Simulation summary

- Ti4MnGaAl2 (Pmmm), (201) surface: DFT-r2SCAN γ_surf 1.68 J/m^2
- ZrTi3Mn8 (P3m1, trigonal), (0001)-oriented surface, nonmagnetic calculation: DFT-PBEsol γ_surf 2.97 J/m^2
- Sc2MnCo3 (P63/mmc), (10-13) surface: r2SCAN+rVV10 γ_surf 2.23 J/m^2
- AuRe3Se4 (P-1, triclinic), (102)-oriented surface: r2SCAN+rVV10 γ_surf 0.53 J/m^2
- AlSb (F-43m), (100) surface: r2SCAN+rVV10 γ_surf 0.99 J/m^2
- Al2O3 (C2/m), (001) surface: DFT-r2SCAN γ_surf 0.47 J/m^2 [lab value: Al2O3 (phase not stated): mean surface energy 0.905 J/m² (face)]
- KZr3F13 (R-3m, rhombohedral), (10-11)-oriented surface: r2SCAN+rVV10 γ_surf 0.39 J/m^2
- V3FeCo4 (Im-3m), (211) surface: r2SCAN+rVV10 γ_surf 3.26 J/m^2
- CdAs (Pbca, orthorhombic), (100)-oriented surface: DFT-r2SCAN γ_surf 0.47 J/m^2
- CaMgPb (Pnma, orthorhombic), (013)-oriented surface: DFT-r2SCAN γ_surf 0.72 J/m^2
- V3CoNi2Si3 (P21/c, monoclinic), (210)-oriented surface: DFT-r2SCAN γ_surf 2.67 J/m^2
- half-Heusler MnNiSb, (110)-oriented surface: DFT-r2SCAN γ_surf 1.31 J/m^2
- NbTcO4 (I41md, tetragonal), (310)-oriented surface: DFT-r2SCAN (remark: may be polar) γ_surf 1.44 J/m^2
- HfTi2Mn8Zn (Cm), (201) surface: DFT-r2SCAN γ_surf 1.98 J/m^2
- Zn2GeS4 (I-4, tetragonal), (103)-oriented surface: DFT-r2SCAN (remark: may be polar) γ_surf 0.64 J/m^2
- TiTaN3 (R3c, rhombohedral), (01-12)-oriented surface: DFT-r2SCAN γ_surf 1.48 J/m^2